| formula | space group | functional | energy of formation [eV per atom] |
|---|---|---|---|
| WMoAgAl5 | P4/mmm, No. 123 | PET-MAD-S 1.6 (machine-learned potential) | -0.07 |